Computed values

r2SCAN run on intermetallic Ti3Ta2Mn3 (Immm, no. 71) finished: interband ε2 (3 eV) = 18, interband ε2 (5 eV) = 11
r2SCAN run on zirconium titanium nickel phosphide (Zr2TiNi4P4) (Pm, no. 6) finished: interband ε2 (0.5 eV) = 29, interband ε2 (0.75 eV) = 37, interband ε2 (1 eV) = 35, interband ε2 (1.25 eV) = 27, interband ε2 (1.5 eV) = 26, interband ε2 (2 eV) = 20
r2SCAN run on NiCuSb4 (P21/c) finished: interband ε2 (0.5 eV) = 56, interband ε2 (0.75 eV) = 46, interband ε2 (1 eV) = 53, interband ε2 (1.25 eV) = 55, interband ε2 (1.5 eV) = 47, interband ε2 (2 eV) = 36
r2SCAN run on ordered Mg2.5Zn0.5RhIn (P4/mbm, no. 127) finished: interband ε2 (3 eV) = 11, interband ε2 (5 eV) = 3.7
r2SCAN run on Ti2Ni5Pt (Pbam) finished: interband ε2 (3 eV) = 26, interband ε2 (5 eV) = 5.7
r2SCAN run on V12P7 (P-6) finished: interband ε2 (3 eV) = 13, interband ε2 (5 eV) = 11
r2SCAN+rVV10 run on lanthanum gold nitride (La2AuN) (Pnma, no. 62) finished: interband ε2 (0.5 eV) = 64, interband ε2 (0.75 eV) = 40, interband ε2 (1 eV) = 22, interband ε2 (1.25 eV) = 15, interband ε2 (1.5 eV) = 6.9, interband ε2 (2 eV) = 5.5
r2SCAN+rVV10 run on gold tantalum telluride (AuTaTe5) (Cmcm, no. 63) finished: interband ε2 (3 eV) = 10, interband ε2 (5 eV) = 9.7
r2SCAN run on uranium cobalt boride (UCo4B) (P6/mmm, no. 191) finished: interband ε2 (0.5 eV) = 67, interband ε2 (0.75 eV) = 51, interband ε2 (1 eV) = 41, interband ε2 (1.25 eV) = 46, interband ε2 (1.5 eV) = 35, interband ε2 (2 eV) = 31
r2SCAN run on barium zinc germanide (Ba2Zn6Ge3) (P-62m, no. 189) finished: interband ε2 (3 eV) = 18, interband ε2 (5 eV) = 6.0
r2SCAN run on ScCo3B2 (P6/mmm) finished: interband ε2 (0.5 eV) = 64, interband ε2 (0.75 eV) = 36, interband ε2 (1 eV) = 33, interband ε2 (1.25 eV) = 34, interband ε2 (1.5 eV) = 28, interband ε2 (2 eV) = 19
r2SCAN run on intermetallic CaLa2In (P4/mmm, no. 123) finished: interband ε2 (0.5 eV) = 49, interband ε2 (0.75 eV) = 39, interband ε2 (1 eV) = 38, interband ε2 (1.25 eV) = 35, interband ε2 (1.5 eV) = 26, interband ε2 (2 eV) = 16
r2SCAN run on CaPtZn2 (Pnma) finished: interband ε2 (3 eV) = 11, interband ε2 (5 eV) = 5.2
r2SCAN run on MgZr6N (P-1) finished: interband ε2 (3 eV) = 12, interband ε2 (5 eV) = 7.2
r2SCAN run on Y6Ru5Au (Immm) finished: interband ε2 (3 eV) = 10, interband ε2 (5 eV) = 8.4
r2SCAN+rVV10 run on TlAg5Te4 (Immm) finished: interband ε2 (0.5 eV) = 31, interband ε2 (0.75 eV) = 20, interband ε2 (1 eV) = 16, interband ε2 (1.25 eV) = 10, interband ε2 (1.5 eV) = 6.1, interband ε2 (2 eV) = 5.7
r2SCAN run on intermetallic Pd2TaAl (P4/mmm, no. 123) finished: interband ε2 (0.5 eV) = 53, interband ε2 (0.75 eV) = 37, interband ε2 (1 eV) = 22, interband ε2 (1.25 eV) = 19, interband ε2 (1.5 eV) = 16, interband ε2 (2 eV) = 12
r2SCAN run on intermetallic YHg2 (P6/mmm, no. 191) finished: interband ε2 (3 eV) = 14, interband ε2 (5 eV) = 7.1
r2SCAN run on intermetallic Y2Ir2Cu (C2/c, no. 15) finished: interband ε2 (3 eV) = 14, interband ε2 (5 eV) = 7.7
r2SCAN run on intermetallic NbMo8 (I4/mmm, no. 139) finished: interband ε2 (3 eV) = 23, interband ε2 (5 eV) = 20
r2SCAN run on intermetallic ScTi2Rh3 (P4/mmm, no. 123) finished: interband ε2 (0.5 eV) = 70, interband ε2 (0.75 eV) = 35, interband ε2 (1 eV) = 27, interband ε2 (1.25 eV) = 28, interband ε2 (1.5 eV) = 23, interband ε2 (2 eV) = 17
r2SCAN run on magnesium iridium palladium germanide (Mg4IrPdGe2) (P-6m2, no. 187) finished: interband ε2 (3 eV) = 12, interband ε2 (5 eV) = 7.4
r2SCAN run on intermetallic CaMg2Ga4 (C2/c, no. 15) finished: interband ε2 (3 eV) = 18, interband ε2 (5 eV) = 4.9
r2SCAN run on TaFe4Al (F-43m) finished: interband ε2 (3 eV) = 18, interband ε2 (5 eV) = 9.4
r2SCAN run on palladium platinum arsenide (Pd2PtAs) (Cmcm, no. 63) finished: interband ε2 (0.5 eV) = 43, interband ε2 (0.75 eV) = 41, interband ε2 (1 eV) = 40, interband ε2 (1.25 eV) = 29, interband ε2 (1.5 eV) = 25, interband ε2 (2 eV) = 19
r2SCAN run on niobium telluride (Nb3Te2) (P2_1/m, no. 11) finished: interband ε2 (0.5 eV) = 41, interband ε2 (0.75 eV) = 33, interband ε2 (1 eV) = 33, interband ε2 (1.25 eV) = 26, interband ε2 (1.5 eV) = 21, interband ε2 (2 eV) = 20
r2SCAN run on La4MgIn12 (Im-3m) finished: interband ε2 (3 eV) = 11, interband ε2 (5 eV) = 7.7
r2SCAN run on intermetallic Mg2Ru2Sn (P4/mbm, no. 127) finished: interband ε2 (3 eV) = 13, interband ε2 (5 eV) = 9.6
r2SCAN run on calcium ytterbium oxide (Ca5YbO6) (C2/m, no. 12) finished: interband ε2 (0.5 eV) = 4.8, interband ε2 (0.75 eV) = 3.0, interband ε2 (1 eV) = 2.1, interband ε2 (1.25 eV) = 1.6, interband ε2 (1.5 eV) = 1.3, interband ε2 (2 eV) = 0.93
r2SCAN run on Y2TiIr3Si4 (P-4m2) finished: interband ε2 (0.5 eV) = 59, interband ε2 (0.75 eV) = 39, interband ε2 (1 eV) = 29, interband ε2 (1.25 eV) = 19, interband ε2 (1.5 eV) = 22, interband ε2 (2 eV) = 15
r2SCAN run on lanthanum chromium phosphide (LaCr2P2) (I4/mmm, no. 139) finished: interband ε2 (3 eV) = 11, interband ε2 (5 eV) = 8.9
r2SCAN run on intermetallic MgRuIn4 (I4/mcm, no. 140) finished: interband ε2 (3 eV) = 22, interband ε2 (5 eV) = 6.6